Crystal  Space group  System  Functional  Remark  E_surf [J m⁻²]
ScBiS3 (100) surface  No. 11  12.2 Å slab  PET-OMat-S (machine-learned potential)  -  0.53
ordered In0.2Al0.8As0.6Sb0.4 (010) surface  No. 44  6.3 Å slab  HSE06 hybrid DFT  -  0.70
Pb4SnSe5 (100) surface  No. 12  12.4 Å slab  HSE12  doubtful: it includes the strain energy of another functional's geometry  0.31
K2HgCl4 (001) surface  No. 12  20.6 Å slab  DFT-LDA  doubtful: it includes the strain energy of another functional's geometry  0.14
Pd5Cu4 (110) surface  No. 139  11.4 Å slab  HSE06 hybrid DFT  doubtful: it includes the strain energy of another functional's geometry  1.43
NiAg2Zn5 (100) surface  No. 139  6.0 Å slab  DFT (PBEsol)  -  1.27
InBN2 (110) surface  No. 122  9.5 Å slab  LAK  doubtful: it includes the strain energy of another functional's geometry  1.00
BaCaBiBr  R-3m  (10-11) surface, 9.0 Å film  HISS  doubtful: it includes the strain energy of another functional's geometry  0.44
MgMnBi2S4Br2  C2/m  (100) surface, 12.5 Å film  DFT (PBEsol)  not the ground state  0.44
Hf2Ru  P4/mmm  (101) surface, 12.3 Å film  r²SCAN+SOC  doubtful: it includes the strain energy of another functional's geometry  2.41
La3Ti2N6  I4/mmm  (101) surface, 7.7 Å film  SevenNet-0 (machine-learned potential)  -  0.89
Ti5MoCu2 (100) surface  No. 139  11.1 Å slab  r²SCAN+SOC  doubtful: it includes the strain energy of another functional's geometry  2.05